First-principles data

| Crystal | Space group | Case | Functional | Remark | Result |
|---|---|---|---|---|---|
| In₂AlBSb₄ | P1 | - | r2SCAN+SOC | - | density of electronic states g(E) within roughly 0.4 eV on either side of the Fermi level 0.073 states/eV per atom |
| MnAu₄Al₂ | I4/mmm | - | DFT (LDA) | - | density of electronic states g(E) within roughly 0.4 eV on either side of the Fermi level 0.466 states/eV per atom; highest spin magnetic moment among all atomic sites 3.203 μB |
| NiAg₂Al₅ | R3m | - | r2SCAN+SOC | - | density of electronic states g(E) within roughly 0.4 eV on either side of the Fermi level 0.406 states/eV per atom |
| TiAuIn2 | P4/mmm | neutral In-on-Au antisite, 32-atom cell | v2-sregTM | - | density of electronic states g(E) within roughly 0.4 eV on either side of the Fermi level 0.498 states/eV per atom |
| Co3Pt3Ni | R3m | Pd substituting for Pt (next to 3 Ni and 9 Pt), 8.33% Pd | DFT-PBEsol | - | density of electronic states g(E) within roughly 0.4 eV on either side of the Fermi level 1.154 states/eV per atom; degree of spin polarisation around EF -55.44 %; total spin moment ms of the cell 27.32 μB; highest spin magnetic moment among all atomic sites 1.942 μB |
| SrCaAu₂Ga₂ | C2/m | - | DFT-r2SCAN | - | density of electronic states g(E) within roughly 0.4 eV on either side of the Fermi level 0.504 states/eV per atom |
| HfSnS2Te2 | P-3m1 | - | rVV10 | doubtful | density of electronic states g(E) within roughly 0.4 eV on either side of the Fermi level 0.253 states/eV per atom |
| AlB2-type TiB₂ | P6/mmm | Zn_Ti, substituted fraction x = 1/8 | MS1 | - | density of electronic states g(E) within roughly 0.4 eV on either side of the Fermi level 0.159 states/eV per atom |
| HfNbRh₆ | P6̄m2 | Au_Rh (site 2 of 2), substituted fraction x = 1/18 | TM | - | density of electronic states g(E) within roughly 0.4 eV on either side of the Fermi level 0.809 states/eV per atom |
| Nb₄InSiC₂ | P6̄m2 | neutral Si_In, calculated in a cell of 32 atoms | SG4 | - | density of electronic states g(E) within roughly 0.4 eV on either side of the Fermi level 0.459 states/eV per atom |
| BaRhB | P4/nmm | Ag_Rh, substituted fraction x = 1/8 | DFT-r2SCAN | - | density of electronic states g(E) within roughly 0.4 eV on either side of the Fermi level 0.608 states/eV per atom |
| Ba2YSnO6 | Fm-3m | - | r2SCAN-L | - | density of electronic states g(E) within roughly 0.4 eV on either side of the Fermi level 0.782 states/eV per atom |
| Ca₂Pd₃Au | R3̄m | neutral V_Ca, calculated in a cell of 24 atoms | DFT-PBEsol | - | density of electronic states g(E) within roughly 0.4 eV on either side of the Fermi level 0.456 states/eV per atom |
| Mn3Ir | Pm-3m | neutral Mn vacancy, 32-atom cell | DFT-r2SCAN | doubtful: the cells may differ in a second way, such as a distortion that only some of them made, so their differences needn't come from the stated change | density of electronic states g(E) within roughly 0.4 eV on either side of the Fermi level 0.686 states/eV per atom; degree of spin polarisation around EF -5.15 % |
| Mg2IrSi2 | P4/mbm | neutral Si-on-Mg antisite, 40-atom cell | DFT-HSE06 | - | density of electronic states g(E) within roughly 0.4 eV on either side of the Fermi level 0.148 states/eV per atom |
| Ca₄MgAu | F4̄3m | In_Mg, substituted fraction x = 1/4 | DFT-PBEsol | - | density of electronic states g(E) within roughly 0.4 eV on either side of the Fermi level 0.903 states/eV per atom |
| Pt13Ag3 | Amm2 | - | DFT-r2SCAN | - | density of electronic states g(E) within roughly 0.4 eV on either side of the Fermi level 1.145 states/eV per atom |
| AuCu₁₄Zn | Amm2 | neutral Nᵢ, calculated in a cell of 48 atoms | DFT (LDA) | - | density of electronic states g(E) within roughly 0.4 eV on either side of the Fermi level 0.283 states/eV per atom |
| MoSi2-type Ti2Pd | I4/mmm | Pt substituting for Pd, 5.56% Pt | DFT-PBEsol | - | density of electronic states g(E) within roughly 0.4 eV on either side of the Fermi level 0.761 states/eV per atom |
| PtAu₂Zn | P4mm | - | HSEsol | - | density of electronic states g(E) within roughly 0.4 eV on either side of the Fermi level 0.236 states/eV per atom |
| Ag₂Cu₃Al₂ | R3m | neutral V_Cu (next to 6 Al and 6 Cu), calculated in a cell of 28 atoms | r2SCAN+D3(BJ)-ATM | - | density of electronic states g(E) within roughly 0.4 eV on either side of the Fermi level 0.295 states/eV per atom |
| 4H(b)-TaSe₂ | - | - | rev-vdW-DF2 | - | density of electronic states g(E) within roughly 0.4 eV on either side of the Fermi level 0.574 states/eV per atom |
| Y₃LuSi₄ | Cm | - | r2SCAN+SOC | - | density of electronic states g(E) within roughly 0.4 eV on either side of the Fermi level 0.475 states/eV per atom; alloy formation enthalpy from the Cmcm parent compounds YSi and LuSi 7.822 meV atom⁻¹ |
| hexagonal WN | P6̄m2 | Al_W, substituted fraction x = 1/18 | DFT-HSE06 | - | density of electronic states g(E) within roughly 0.4 eV on either side of the Fermi level 0.409 states/eV per atom |